When a Li dopant on a Mg site in dolomite-type MgCdC₂O₆ (1 in every 4 substituted) is calculated with PBE+D3, the total magnetic moment per cell is 1 μ_B and the max. atomic spin moment ms is 0.070 μ_B.
We ran DFT-PBE on a neutral vacancy on the Hf sublattice (site 1 of 2) in Hf₃TaNb₂C₆ in P-3m1 (36-site supercell) and found that its density of states within about 0.4 eV of the Fermi energy is 0.255 states/eV per atom.
We ran DFT-PBE on an Au dopant on a Zn site in zinc silicate phase II (1 in every 8 substituted) and found that its substitutional energy is 4.5 eV.
When the (010) surface of Ni3Te2 in P21/m (5.7 Å film) is calculated with DFT-PBE, the mean distance to the closest neighbouring atom is 2.427 Å, the film thickness measured between the outermost atomic centers is 4.424 Å and the shortest interatomic distance is 2.341 Å.